bare (111)-oriented rhodium surface, surface Rh atom (bonded to 9 Rh, and to N of the adsorbate; 0.2 Å above the adsorbate-free surface's top heavy atom) beside intact adsorbed SiMe3(NMe2), coverage 1.01 per nm² by r2SCAN on r2SCAN+rVV10 geometries → Bader charge of Rh (ground state) 0.09 e, Bader charge of Rh (with the core hole, counting its charge) -0.03 e